an isolated Ag adatom on hydroxylated α-Al₂O₃(0001) with 15.3 bridging OH per nm² was studied in HSE06+D3(BJ)//r2SCAN+rVV10 (remark: the same calculation in r2SCAN+rVV10 missed its lab check on metal adatoms), where its adsorption energy from the free atom (negative if bound) equals -0.529 eV.
A Ga atom (bonded to 5 O; 3.24 Å from the defect) at an O vacancy (charge +2; the missing O was bonded to 3 Ga; nearest metals Ga at 1.8 Å, Ga at 2.5 Å, Ga at 2.5 Å, Ga at 2.5 Å and Ga at 3.1 Å) in amorphous form of Ga₂O₃ was studied in LAK on r2SCAN geometries (remark: such values missed their lab check; a learned potential made the glass; includes a lasting rearrangement of the glass; the sign means little, as η is near 1), where its quadrupole coupling C_Q of ⁷¹Ga equals 15.9 MHz.
gaseous La(OH)(OEt)2 (name: diethoxo(hydroxo)lanthanum) was studied in ωB97M-V without VV10//ωB97X-D3(BJ) (remark: not checked against measurements), where its mean static electronic polarizability equals 16.1 Å³.
Reacted hexafluorobutadiene (split into 3 × F (on Al) and C4F3 (on Al and N)) on clean AlN(101̄0) (areal coverage of 1.08 per square nanometer) was studied in r2SCAN on r2SCAN+rVV10 geometries (remark: other products may be lower), where its shift of the vacuum level by the adsorbate (relative to the adsorbate-free surface) equals 1.89 eV.
Within r2SCAN+rVV10, Hf(NEtMe)4 adsorbed on Si(100)-(2×1), with one F on each dimer atom (adsorbed as the whole molecule, 0.42 per square nanometre) (remark: not checked against measurements; partly dissociated, with a bond stretched by over 18%; at best metastable, as a reacted form is lower in r2SCAN+rVV10) is found to have an adsorption energy (negative if bound) of -1.23 eV.
Within r2SCAN, a freestanding (011̄1) thin film (t = 0.47 nm) of ditantalum nitride (Ta₂N) [P3̄m1, no. 164] (6 atomic planes, Ta termination top and bottom, bulk-truncated d12(Ta–N) = 0.18 Å, 300 K, I ∥ [112̄3̄]) (remark: not checked against measurements) is found to have a ballistic conductance per width of 4.64 G₀/nm, a ballistic conductance per cross-sectional area of 0.769 ×10¹⁵ S/m², a ratio to the bulk's ballistic conductance per area of 0.886 and a ratio to the bulk's conductivity (at the same constant relaxation time) of 0.465.
interstitial O near SiO₂ on polar Al₀.₂₅Ga₀.₇₅N faces (2.4 Å into the Al0.25Ga0.75N from interface 2, the N face, (000-1), of Al0.25Ga0.75N against SiO2, bonded to 2 Al + 2 Ga at charge +2, bonded to 2 Al + 1 Ga at charge -2, Fermi level at the VBM of Al0.25Ga0.75N, against O2 molecules) was studied in r2SCAN (remark: one site in one model; includes a wider rearrangement of the stack; not converged with the cell's size; an unsure charge correction; not checked against measurements), where its formation energy (charge -2) equals 4.06 eV.
Within RPBE on rescaled r2SCAN geometries, a freestanding nanowire (growth direction [110], diameter 1.58 nm) of titanium nitride (TiN) [Fm3̄m, no. 225] (wire stoichiometry Ti₃₁N₃₁, 62 atoms in the 1D unit cell, temperature 300 K, axial current flow) (remark: not checked against measurements) is found to have a ballistic conductance (Fermi level shifted by -0.2 eV) of 8.41 G₀, a ballistic conductance (Fermi level shifted by -0.1 eV) of 9.38 G₀, a ballistic conductance (Fermi level shifted by +0.1 eV) of 10.3 G₀ and a ballistic conductance (Fermi level shifted by +0.2 eV) of 11.8 G₀.
An O atom (bonded to 2 In and 2 Ga at 1.84 to 2.29 Å) in amorphous indium gallium oxide with an atomic In:Ga ratio of 1:2 (no defects, quench #3) was studied in r2SCAN with semicore states (remark: such values missed their lab check; a learned potential made the glass), where its quadrupole coupling C_Q of ¹⁷O equals -3.54 MHz.
the fifth intermediate in the aqueous cleavage of the Si-N bond of Si(NH2)2F-N(SiH3)2 (a cluster model of silicon nitride) by H3PO4 with H3O⁺ (3 further explicit waters, etchant at 1 mol/L, its parts already together, associative path; at this point: adduct) was studied in B3LYP-D4/C-PCM, where its Si-N distance (bond to the leaving group) equals 1.969 Å.
Within HSE06 on r2SCAN geometries, Cd-substituted Si (Fd-3m, dopant site fraction 3.12%, dopant density 1.5×10²¹ cm⁻³) (periodic dopants in charge state q = 0, undoped lattice parameters from r2SCAN, w/o SOC) (remark: not checked against measurements) is found to have a calculated band gap of the undoped host of 1.142 eV.
The reaction N-SiF3* + NH3 → N-SiF2(NH2)* + HF (co-reactant's ligand exchange; following N-H* + SiF4 → N-SiF3* + HF; the grafted Si is bonded to one NH of the surface) on β-Si3N4(0001) with 6.0 NH2 and 6.0 NH per nm² (1.50 nm² cell) was studied in RPBE//r2SCAN+rVV10 (remark: not checked against measurements), where its adsorption energy before reaction (negative if bound) equals 0.00 eV, its reaction energy (from the separated reactants to the separated products) equals 0.91 eV, its reaction energy (from the separated reactants to the adsorbed products, before desorption) equals 0.39 eV and its desorption energy of the gaseous product equals 0.52 eV.
gaseous TeH(SiH3) (name: hydrido(silyl)tellurium) was studied in binary-encounter-Bethe (BEB) theory on G0W0 levels//ωB97X-D3(BJ) (remark: this method missed its lab check), where its peak total electron-impact ionization cross section equals 10.9 Å².
Within HISS, a Si dangling bond (backed by two Si and one O) near the interface of HfO2/SiO2 on Si(001) (model 2) (0.5 Å into the Si from interface 4, the lower (001) face of Si against SiO2, total charge 0, reaction: Si-H → H in one of that atom's back bonds) (remark: one path at one site in one model; the same calculation in HSE06 missed its lab check) is found to have a forward barrier of 2.26 eV, a reverse barrier of 0.16 eV and a reaction energy (final less initial state) of 2.10 eV.
P42/nmc tetragonal Hf₀.₅Zr₀.₅O₂ containing 6.25% silicon and 6.25% cerium on the metal sites (fully relaxed Hf₁₄Zr₁₄Si₂Ce₂O₆₄ supercell, one special quasi-random structure) was studied in LDA (remark: not checked against measurements; the tetragonal cell is distorted, and is tetragonal only on average; the cell is held, and may deform if free; the atoms moved further after the cell was relaxed, which leaves some stress), where its mean optical permittivity equals 5.40.
Within r2SCAN+rVV10, an unsupported 8-cation-layer (011) slab cleaved from ferroelectric o-Hf₀.₅Zr₀.₅O₂ (Pca21) (c is the polar axis, cation planes alternate between Hf and Zr, added ion pairs (H⁺ on the negative surface, OH⁻ on the positive), 3 per 1×2 cell of 75 Å²) (remark: not checked against measurements; it may have no barrier to the lower form; sensitive to the arrangement of H; only metastable; the k-mesh can miss a band edge) is found to have an ionisation energy (polarization's positive face) of 6.28 eV, an ionisation energy (polarization's negative face) of 6.46 eV, an electron affinity (polarization's positive face) of 2.33 eV, an electron affinity (polarization's negative face) of 2.51 eV and a calculated band gap (counting any surface states) of 4.0 eV.
Pt_W in a-WSi₂ (site-averaged) was studied in PBEsol on r2SCAN geometries (remark: not checked against measurements; a learned potential made the glass; sites were chosen for an easy hop of the host's atom), where its binding energy to a neighbouring W vacancy (positive if they attract) equals 0.42 eV, its barrier to hop into a neighbouring W vacancy equals 1.46 eV and its activation energy of the vacancy hop relative to W's own (barrier difference less binding) equals -1.31 eV.
Within rev-vdW-DF2, Al(C2H5)I2 adsorbed on Al-terminated D023-ZrAl3(110) (remark: some starts fell apart, so it may be short-lived) is found to have a zero-point energy change on adsorption of 0 eV, a net Bader charge on the adsorbate of -1.04 e, a work function change on adsorption (one adsorbate per 1.47 nm²) of 0.28 eV and a highest harmonic wavenumber of the adsorbate of 2966 cm-1.
An ordered monolayer of the carboxylic acid C13H23F3O2 (R-COOH → RCOO* + ½ H2, R = 12,12,12-trifluorododecyl) on bare Ag(111) (4.63 molecules per nm², 1 per cell) was studied in r2SCAN+rVV10 on rev-vdW-DF2 geometries (remark: not checked against measurements), where its reaction energy per molecule (from the uncoated surface and the gas, negative if favourable) equals -1.47 eV and its work function of the uncoated surface equals 4.53 eV.
An O atom (bonded to 2 In, 1 Ga and 1 Zn; 2.83 Å from the defect) at interstitial H (charge +1; as a hydroxyl; nearest metals Zn at 2.5 Å, Ga at 2.6 Å, In at 2.6 Å, Ga at 2.8 Å and Ga at 2.8 Å) in amorphous In-Ga-Zn oxide (In:Ga:Zn = 1:4:1) was studied in HSE06 on r2SCAN geometries (remark: such values missed their lab check; a learned potential made the glass; includes a lasting rearrangement of the glass), where its quadrupole coupling C_Q of ¹⁷O equals -3.22 MHz.
Within ωB97X-D3(BJ), the reactant complex of the gas-phase reaction Hf(CH3)2Cp2 + HOSiH2OSiH2OH → Hf(OSiH2OSiH2OH)(CH3)Cp2 + CH4 (singlet; path: direct proton transfer from the second OH; second reactant: a molecular model of a pair of neighbouring silanols; surface modeled: silica) is found to have a Hf-O distance (bond that the reaction forms) of 3.98 Å, a Hf-O Mayer bond order (bond that the reaction forms) of 0.03, a H-C distance (bond that the reaction forms) of 2.51 Å, a H-C Mayer bond order (bond that the reaction forms) of 0.05, a H-O distance (bond that the reaction forms) of 4.27 Å and a H-O Mayer bond order (bond that the reaction forms) of 0.00.
Within r2SCAN, an O atom (bonded to 3 In and 1 Zn; 3.32 Å from the defect) at an O vacancy (charge +2; the missing O was bonded to 2 In and 1 Zn; nearest metals In at 2.4 Å, Zn at 2.6 Å, In at 2.8 Å, In at 3.0 Å and In at 3.1 Å) in amorphous indium zinc oxide with an atomic In:Zn ratio of 2:1 (remark: such values missed their lab check; a learned potential made the glass; the sign means little, as η is near 1) is found to have a quadrupole coupling C_Q of ¹⁷O of -2.38 MHz and a field-gradient asymmetry η of 0.93.
An O atom (bonded to 1 Ga and 2 Zn; 2.62 Å from the defect) at an O vacancy holding one H (charge -1; as H on metal; the missing O was bonded to 2 Ga and 1 Zn; nearest metals Ga at 1.2 Å, Ga at 1.7 Å, Zn at 2.7 Å, Ga at 3.5 Å and Zn at 3.6 Å) in amorphous Ga-Zn oxide (Ga:Zn = 1:1) was studied in r2SCAN (remark: not checked against measurements; a learned potential made the glass; metals trap two of the electrons; without the cell's charged background, about 0.2 eV higher per unit of positive charge; with the core hole its sign may differ), where its initial-state O 1s binding-energy shift (relative to its element's mean in the defect-free film) equals -0.48 eV and its initial-state O 1s binding-energy shift (relative to the same atom without the defect) equals -0.13 eV.
Within r2SCAN, the P_Te-P_Te associate in zinc-blende cadmium telluride [F4̄3m, no. 216] (charge +2, C1 symmetry, atom: the other of the defect's two P, with 1 P, 2 Cd and 1 Te as neighbours) is found to have an on-site force constant (stiffest axis, with all other atoms held) of 13.0 eV/Å², an on-site force constant (middle axis, with all other atoms held) of 8.78 eV/Å² and an on-site force constant (softest axis, with all other atoms held) of 6.12 eV/Å².